Simulation summary

DFT (r2SCAN) gives the (10-10) surface of Sc4GeN3 [P63/mmc] a work function of 2.81 eV.

DFT (r2SCAN) gives the (111) surface of LaPt3 [Pm-3m] a work function of 3.73 eV.

r²SCAN+rVV10 gives the (001) surface of Nb2S [P4/nmm] a work function of 4.17 eV.

r²SCAN+rVV10 predicts that the (100) surface of Sc2GeS [I41/amd] has a work function of 4.07 eV.